{"compound": "N_O at the 180° (100) domain wall in tetragonal BaTiO3", "system": "coherently strained on SrTiO3, defect in the -1 charge state at (0.5, 0.5, 0) of the non-polar reference cell, areal defect density on the wall 1/65 Å⁻², flat-wall migration", "method": "PBEsol on r2SCAN+rVV10 geometries", "remark": "not checked against measurements; uncorrected for its images' field, which can attract the wall", "barrier for the wall to step through the defect (easier direction) [eV]": 0.257, "barrier for the wall to step through the defect (harder direction) [eV]": 0.257, "highest overall climb for the wall to pass the defect (easier direction) [eV]": 0.317, "highest overall climb for the wall to pass the defect (harder direction) [eV]": 0.318}